DFT results

Calculations on Ru(acac)2(CO)2 adsorbed on Ru(10-15) precovered with 10.6 B per nm² (1.69 nm² cell, acac: acetylacetonate) with RPBE//rev-vdW-DF2 (remark: the same calculation in rev-vdW-DF2 missed its lab check on clean surfaces; the surface itself rearranges; an adsorbed state may be short-lived; the search may have missed a lower arrangement of the layer; the clean surface was searched harder than the layer; it binds differently on the clean surface) yield a ΔE_ads relative to the clean surface (positive = weaker adsorption) of 0.30 eV.

With optB88-vdW//rev-vdW-DF2, we obtain for MoBr4 on the (110) surface of molybdenum precovered with 10.7 silicon atoms per nm² (1.12 nm² surface supercell) (remark: the same calculation in rev-vdW-DF2 missed its lab check on clean surfaces; an adsorbed state may be short-lived; it may split as it lands; the clean surface was searched harder than the layer) a ΔE_ads relative to the clean surface (positive = weaker adsorption) of 3.78 eV.

Calculations on atomic I adsorbed on Co/Si-terminated CoSi(100) precovered with 0.6 iPr-dad per nm² (1.56 nm² cell, iPr-dad: 1,4-diisopropyl-1,4-diazabutadiene) with optB88-vdW//rev-vdW-DF2 (remark: the same calculation in rev-vdW-DF2 missed its lab check on clean surfaces; the clean surface's cell may differ in width) yield a ΔE_ads relative to the clean surface (positive = weaker adsorption) of -0.21 eV.

Calculations on SiH3Cl* on acac-precovered NiSi(111) (mixed Ni–Si termination, 1.9 acac ligands/nm²) (1.54 nm² cell, acac: acetylacetonate) with optB88-vdW//rev-vdW-DF2 (remark: the same calculation in rev-vdW-DF2 missed its lab check on clean surfaces; the clean surface's cell may differ in width) yield a ΔE_ads relative to the clean surface (positive = weaker adsorption) of -0.15 eV.

Calculations on Ni(CH2CHCH2)Cp adsorbed on Ni-terminated δ-Ni2Si(100) (axes b < a < c) precovered with 13.4 Si per nm² (1.05 nm² surface supercell) with r²SCAN+rVV10//rev-vdW-DF2 (remark: the same calculation in rev-vdW-DF2 missed its lab check on clean surfaces; it binds differently on the clean surface) yield a ΔE_ads relative to the clean surface (positive = weaker adsorption) of 0.97 eV.

With rev-vdW-DF2, we obtain for atomic N adsorbed on Ir(111) precovered with 1.9 (Cp) per nm² (1.61 nm² cell) (remark: this method missed its lab check on clean surfaces; the layer has a lower arrangement that the search missed; the clean surface's cell may differ in width) a ΔE_ads relative to the clean surface (positive = weaker adsorption) of 0.07 eV.

Calculations on SiH3N(CH3)2 adsorbed on Si-terminated tetragonal WSi2(112) precovered with 4.0 N(CH3)2 per nm² (1.24 nm² surface supercell) with RPBE//rev-vdW-DF2 (remark: the same calculation in rev-vdW-DF2 missed its lab check on clean surfaces; it binds differently on the clean surface) yield a ΔE_ads relative to the clean surface (positive = weaker adsorption) of 0.50 eV.

Calculations on RhCl(PF3)2 on the (211) surface of rhodium precovered with 11.2 boron atoms per nm² (1.78 nm² surface supercell) with RPBE//rev-vdW-DF2 (remark: the same calculation in rev-vdW-DF2 missed its lab check on clean surfaces; the surface itself rearranges; a bond is so stretched that an adsorbate may be little more than its pieces; it may split as it lands; an adsorbed state may be short-lived; the clean surface was searched harder than the layer) yield a ΔE_ads relative to the clean surface (positive = weaker adsorption) of 0.03 eV.

With optB88-vdW//rev-vdW-DF2, we obtain for RuCl2(CO)3 adsorbed on Al-terminated RuAl(100) precovered with 5.6 CH3 per nm² (1.07 nm² cell) (remark: the same calculation in rev-vdW-DF2 missed its lab check on clean surfaces; the layer rearranges into a higher form than its reference, and a lower one may exist; an adsorbed state may be short-lived; it may split as it lands; it binds differently on the clean surface) a ΔE_ads relative to the clean surface (positive = weaker adsorption) of 1.68 eV.

Calculations on Ti(C6H6)2 adsorbed on Si-terminated C54-TiSi2(111) precovered with 3.9 N(CH3)2 per nm² (1.82 nm² cell) with r²SCAN+rVV10//rev-vdW-DF2 (remark: the same calculation in rev-vdW-DF2 missed its lab check on clean surfaces; it binds differently on the clean surface) yield a ΔE_ads relative to the clean surface (positive = weaker adsorption) of 0.57 eV.

With RPBE//rev-vdW-DF2, we obtain for SiH3N(CH3)2 adsorbed on a silicon-terminated Mo3Si(110) slab precovered with 14.8 fluorine atoms per nm² (1.35 nm² surface supercell) (remark: the same calculation in rev-vdW-DF2 missed its lab check on clean surfaces; the surface itself rearranges; the layer rearranges into a lower form than its reference; an adsorbed state may be short-lived; it may split as it lands; may include a further rebuilding of the surface; it binds differently on the clean surface) a ΔE_ads relative to the clean surface (positive = weaker adsorption) of 1.56 eV.

With rev-vdW-DF2, we obtain for Ni(CO)4 on Al/Ni-terminated NiAl(110) at an initial Al adatom coverage of 12.8 × 10¹⁴ cm⁻² (0.94 nm² surface supercell) (remark: this method missed its lab check on clean surfaces; the surface itself rearranges; an adsorbed state may be short-lived; the clean surface was searched harder than the layer) a ΔE_ads relative to the clean surface (positive = weaker adsorption) of 0.92 eV.